Calculated properties

formula & space group & theory & result \\
\hline
Ba$_2$FeO$_4$ & Pnma, #62 & r2SCAN+U & band gap pressure coefficient -1.7 meV/GPa; calculated band-gap deformation potential dE_g/d ln V 0.11 eV; calculated slope of the minimum direct gap vs. ln(V/V$_0$) -0.10 eV; volume dependence of the magnetic moment, ∂ln m/∂ln V 0.12; bulk modulus under hydrostatic loading 64.7 GPa \\
CeOs$_4$B$_4$ & P4$_2$/n, #86 & r2SCAN & G 132 GPa; Young's modulus E 341 GPa; negative ratio of transverse to axial strain 0.29; density ρ 13.8 g cm⁻³; bulk modulus under hydrostatic loading 270 GPa; universal anisotropy factor A$_U$ 0.44 \\
ZrIrPdZn & F$\bar{4}$3m, #216 & r2SCAN & ⟨q$_{Bader}$⟩(Zr) 1.78 e; ⟨q$_{Bader}$⟩(Ir) -1.43 e; ⟨q$_{Bader}$⟩(Pd) -0.70 e; ⟨q$_{Bader}$⟩(Zn) 0.35 e \\
YCoP & P6$_3$/mmc, #194 & r2SCAN & Bader volume averaged over Y sites 14.7 Å^3; Bader volume averaged over Co sites 15.7 Å^3; Bader volume averaged over P sites 20.2 Å^3 \\
InSn$_2$Te$_4$ & I$\bar{4}$2d, #122 & r2SCAN+rVV10 & principal EFG component V$_{zz}$ at the In site 12.2 ×10²¹ V/m²; EFG asymmetry (In) 0.00; In NQCC (absolute value) 228 MHz; In NQR frequency ν$_{NQR}$ (highest line) 38.1 MHz; principal EFG component V$_{zz}$ at the Sn site 2.05 ×10²¹ V/m²; EFG asymmetry (Sn) 0.35 \\
Rb$_2$PaUO$_6$ & P4/mmm, #123 & HSE06 & calculated minimum vertical gap between the valence and conduction bands 3.81 eV \\
CaPtSi$_2$ & Cmcm, #63 & r2SCAN & ρλ figure of merit along the worst transport axis 30.8 ×10⁻¹⁶ Ω m² \\
Co2ZnGa & P4/mmm & r2SCAN + spin-orbit coupling & MAE density 2.24 MJ/m³; anisotropy energy E$_{ani}$ 0.33 meV per magnetic atom \\
SrSn$_3$ & R$\bar{3}$m, #166 & r2SCAN & plasma frequency ω$_p$ 3.35 eV; RMS Fermi velocity 5.69 ×10⁵ m/s; λ × ρ$_0$ 27.7 ×10⁻¹⁶ Ω m²; smallest principal plasma frequency 3.26 eV; ħω_p (max) 3.51 eV; ρλ product along the best axis 25.7 ×10⁻¹⁶ Ω m² \\
CaMg6Ga6 & Immm & r2SCAN & DOS at the Fermi level 0.29 per eV per atom \\
Zr3CoRu2 & P4/mmm & r2SCAN & ⟨q$_{Bader}$⟩(Zr) 1.48 e; ⟨q$_{Bader}$⟩(Co) -1.25 e; ⟨q$_{Bader}$⟩(Ru) -1.59 e \\
Ca$_2$ScHfBi$_4$ & P2/m, #10 & r2SCAN+rVV10 & elastic stiffness constant C$_{46}$ 18.1 GPa \\